Computed values

Task: estimate the HSE result for Sn₄PdNiOs₂Ta₄ (I4̄, No. 82) (+3% biaxial strain in the (001) plane).
Answer: lattice constant a 6.323 Å, lattice constant c 11.96 Å, density 12.12 g/cm³, mean distance to the nearest neighbour 2.633 Å, shortest distance from Pd to its first shell of neighbours 2.694 Å and longest distance from Pd to its first shell of neighbours 2.742 Å

Q: What does r²SCAN+D3(BJ) give for TaZrS₂Te₂ (P3m1, No. 156) (-3.6% uniaxial strain along [1-100])?
A: The lattice constant a is 3.573 Å, the lattice constant c is 12.87 Å, the density is 6.757 g/cm³, the mean distance to the nearest neighbour is 2.607 Å, the shortest distance from S to its first shell of neighbours is 2.475 Å and the longest distance from S to its first shell of neighbours is 2.526 Å.

Q: What does r²SCAN give for beta-GaCo (+1.5% biaxial strain in the (111) plane)?
A: The lattice constant a is 2.864 Å, the density is 9.098 g/cm³, the mean distance to the nearest neighbour is 2.440 Å, the shortest distance from Ga to its first shell of neighbours is 2.440 Å, the longest distance from Ga to its first shell of neighbours is 2.493 Å and the strain normal to the (111) plane is -0.922 %.
Measurements on unstrained GaCo (CsCl type, Pm-3m) find a = 2.882 Å.

Q: What does GGA-PBEsol give for CrO (P4₂/mmc, No. 131) (-1.6% biaxial strain in the (001) plane)?
A: The lattice constant a is 2.779 Å, the lattice constant c is 5.504 Å, the density is 5.312 g/cm³, the mean distance to the nearest neighbour is 1.956 Å, the shortest distance from O to its first shell of neighbours is 1.956 Å and the longest distance from O to its first shell of neighbours is 1.956 Å.

Task: estimate the r²SCAN result for ReCs₂F₂I₄ (I4/mmm, No. 139) (remark: doubtful).
Answer: lattice constant a 8.107 Å, lattice constant c 10.97 Å and mean distance from the Re site to its 2 nearest neighbours 1.962 Å

Q: What does HSE give for SnAl₂ZnN₄ (Pm, No. 6) (Pm order with 46% unlike pairs)?
A: The lattice constant a is 5.266 Å, the lattice constant b is 3.236 Å, the lattice constant c is 5.583 Å, the density is 5.133 g/cm³ and the mean distance to the nearest neighbour is 1.917 Å.

Q: What does r²SCAN+rVV10 give for SiBi₄Te₇ (P3̄m1, No. 164) (-1.5% biaxial strain in the (0001) plane)?
A: The lattice constant a is 4.276 Å, the lattice constant c is 24.83 Å, the density is 7.422 g/cm³, the mean distance to the nearest neighbour is 3.031 Å, the shortest distance from Bi to its first shell of neighbours is 3.041 Å and the longest distance from Bi to its first shell of neighbours is 3.264 Å.

Q: What does GGA-PBEsol give for MgZn2Te3 (Imm2)?
A: The lattice constant a is 4.361 Å, the lattice constant b is 13.14 Å, the lattice constant c is 6.219 Å, the density is 5.011 g/cm³ and the mean distance to the nearest neighbour is 2.653 Å.

Task: estimate the r²SCAN result for In7Bi2 (P-31m).
Answer: lattice constant a 5.961 Å, lattice constant c 8.171 Å, density 8.069 g/cm³ and mean distance to the nearest neighbour 3.329 Å

Q: What does HSE give for Ta₂MgS₄ (Imm2, No. 44)?
A: The lattice constant a is 3.324 Å, the lattice constant b is 13.35 Å, the lattice constant c is 5.702 Å, the density is 6.752 g/cm³, the mean distance to the nearest neighbour is 2.473 Å and the shortest distance from Mg to its first shell of neighbours is 2.554 Å.

Q: What does r²SCAN+rVV10 give for CrP2Se6 (R3) (-3% biaxial strain in the (0001) plane)?
A: The lattice constant a is 5.973 Å, the lattice constant c is 20.28 Å, the density is 4.674 g/cm³, the mean distance to the nearest neighbour is 2.224 Å, the shortest distance from P to its first shell of neighbours is 2.187 Å and the longest distance from P to its first shell of neighbours is 2.192 Å.

Task: estimate the GGA-PBEsol result for Rh₄VNb₃ (I4/mmm, No. 139).
Answer: lattice constant a 5.591 Å, lattice constant c 7.587 Å, density 10.38 g/cm³ and mean distance to the nearest neighbour 2.739 Å

Task: estimate the r²SCAN result for Pd₄Sr₂As₃ (I4̄m2, No. 119) (at 6 GPa).
Answer: lattice constant a 4.250 Å, lattice constant c 19.65 Å, density 7.728 g/cm³, mean distance to the nearest neighbour 2.608 Å, shortest distance from As to its first shell of neighbours 2.371 Å and longest distance from As to its first shell of neighbours 2.871 Å

Q: What does r²SCAN give for BiRu₂O₆ (P3̄1m, No. 162) (+1% biaxial strain in the (0001) plane)?
A: The lattice constant a is 5.296 Å, the lattice constant c is 4.676 Å, the density is 7.412 g/cm³, the mean distance to the nearest neighbour is 2.006 Å, the shortest distance from O to its first shell of neighbours is 1.961 Å and the longest distance from O to its first shell of neighbours is 1.961 Å.

Q: What does GGA-PBEsol give for VFeIrNi (Pmmm) (-1% biaxial strain in the (001) plane) (remark: doubtful)?
A: The lattice constant a is 3.556 Å, the lattice constant b is 3.610 Å, the lattice constant c is 3.683 Å, the density is 12.56 g/cm³, the mean distance to the nearest neighbour is 2.533 Å and the shortest distance from V to its first shell of neighbours is 2.533 Å.

Task: estimate the HSE result for LaBaNO (R3m, No. 160) (-1.6% biaxial strain in the (0001) plane).
Answer: lattice constant a 3.731 Å, lattice constant c 19.23 Å, density 6.580 g/cm³, mean distance to the nearest neighbour 2.588 Å, shortest distance from La to its first shell of neighbours 2.475 Å and longest distance from La to its first shell of neighbours 2.674 Å